DFT results

## step in which adsorbed CH3NC and adsorbed O react to give adsorbed CH2NC and adsorbed OH on Ru(0001)
harmonic transition-state theory on RPBE//rev-vdW-DF2 results
log10 of the forward rate constant in s⁻¹ (200 °C, per site at unit coverages): -2.0
log10 of the forward rate constant in s⁻¹ (300 °C, per site at unit coverages): 0.5
log10 of the forward rate constant in s⁻¹ (400 °C, per site at unit coverages): 2.2
log10 of the backward rate constant in s⁻¹ (300 °C, per site at unit coverages): 6.9

## gas-phase reaction SnH3(SH) → SnH2 + H2S
ωB97M-V//PBE0-D3(BJ) results
remark: not checked against measurements
activation enthalpy at 298 K (one step): 193.3 kJ/mol
Gibbs energy of activation at 298 K and 1 bar (one step): 193 kJ/mol
Gibbs energy of activation at 500 K and 1 bar (one step): 192 kJ/mol
Gibbs energy of activation at 700 K and 1 bar (one step): 191 kJ/mol

## BAs (space group F-43m), slip by 1/2[1-10] on (111), in the glide set
PBEsol on r2SCAN geometries results
remark: not checked against measurements
unstable stacking fault energy (relaxed only along the normal): 5990 mJ/m²

## Lu-doped InGaZnO4 (R3m, 25% of Ga sites substituted, 3.1×10²¹ cm⁻³), layered Ga/Zn ordering, periodically repeated neutral impurities, r2SCAN lattice of the pure host crystal, spin-orbit coupling not included
TASK on r2SCAN geometries results
remark: not checked against measurements
number of free carriers per dopant in the host's bands: 0.00

## CH3CH2OH(ads) → CH2CH2OH(ads) + H(ads) on Mo(110) at a Br precoverage of 5.3 nm⁻², simulation cell of 1.12 nm² in the surface plane
RPBE//rev-vdW-DF2 results
remark: the layer rearranges into a higher form than its reference, and a lower one may exist
activation barrier from the adsorbed reactant: 1.46 eV
reverse activation barrier from the separately adsorbed products: 0.91 eV

## gallium arsenide (GaAs), pair made of a hydrogen interstitial and a substitutional oxygen impurity at the arsenic site, q = 0
r2SCAN meta-GGA results
remark: such values missed their lab check; one k-point can split like atoms by about 0.3 eV
initial-state As 3d binding-energy shift from the perfect crystal (mean over 4 atoms 3.8 Å from the defect's centre): 0.08 eV
initial-state As 3d binding-energy shift from the perfect crystal (mean over 3 atoms 4.0 Å from the defect's centre): -0.15 eV
initial-state As 3d binding-energy shift from the perfect crystal (mean over 3 atoms 4.1 Å from the defect's centre): -0.03 eV

## ZnMe2 adsorbed on bare β-Ga2O3(010), molecular adsorption, coverage 0.73 nm⁻²
r2SCAN+rVV10 results
remark: not checked against measurements; the surface is metastable, as it has a lower form; at best metastable, as a reacted form is lower in r2SCAN+rVV10
adsorption energy (negative if bound): -2.23 eV

## amorphous Al2O3 with 7.2 OH per nm², trimethylaluminium adsorbed on a full inhibitor layer of acetic acid (bound by AcOH + OH* → C2H3O2* + H2O; 5.4 per nm²), 1.11 nm² cell
optB88-vdW//r2SCAN+rVV10 results
remark: not checked against measurements; one patch of a glass that a learned potential made; the reference layer relaxed to a lower form; the slab has a lower form
molecular adsorption energy (negative if bound): -1.30 eV

## amorphous In-Ga-O with In:Ga = 1:5, Ga atom (bonded to 5 O; 3.56 Å from the defect) at an O vacancy holding one H (charge -1; as H on metal; the missing O was bonded to 3 Ga; nearest metals Ga at 2.1 Å, Ga at 2.2 Å, Ga at 2.3 Å, Ga at 3.1 Å and Ga at 3.7 Å)
HSE06 on r2SCAN geometries results
remark: such values missed their lab check; a learned potential made the glass; metals trap two of the electrons, and in HSE06 such forms are almost never as stable as charge +1; includes a lasting rearrangement of the glass
quadrupole coupling C_Q of ⁷¹Ga: 20.6 MHz

## Cl substituting for Al at the metastable form of the Σ5 (310)[001] symmetric tilt grain boundary in θ-CuAl2, one solute atom per 0.91 nm²
RPBE results
remark: not checked against measurements; a lower structure may exist; the solute relaxes over 1 Å off that site
segregation energy from a substitutional site in bulk CuAl2 (negative if bound) (most stable site): -1.52 eV

## rutile SnO2 (space group P42/mnm), Al on Sn's site next to a vacancy of O, charge +2, spin 1/2, about Cs symmetry, nucleus: Sn with 6 O at 2.02 to 2.24 Å, 2.24 Å from the atom with the most spin
DD-PBE0 on HSE06 geometries results
net spin on the atom (in its Voronoi cell): -0.006 electrons

## the gas-phase dissociative electron attachment e⁻ + n-C3F7OCH3 → n-C3F7 + OCH3⁻, parent molecule: heptafluoropropyl methyl ether
r2SCAN-D4//ωB97X-D3(BJ) results
remark: not checked against measurements
thermochemical threshold energy at 0 K: 2.52 eV